O-vacancy defect near the interface of an amorphous SiO2 film on amorphous InGaZnO4, distance to interface 1 = 4.2 Å, in a-InGaZnO4, nearest neighbors 1 × Ga, 2 × In
functional: HISS
remark: one site in one model; the glass itself may hold the carrier; a nearby site is lower; a lower state of another sort isn't counted; not converged with the cell's size; a lower structure may be missing; the same calculation in HSE06 missed its lab check
thermodynamic charge-state transition energy (+2/0) measured from the valence band top of amorphous InGaZnO4: 2.95 eV

an O vacancy with added 2 F near the interface of amorphous Al2O3 on amorphous InGaZnO4, 0.7 Å into the amorphous InGaZnO4 from interface 2
functional: hybrid DFT (HSE06)
remark: one site in one model; this method missed its lab check
thermodynamic charge-state transition energy (+2/0) measured from the valence band top of amorphous InGaZnO4: 1.36 eV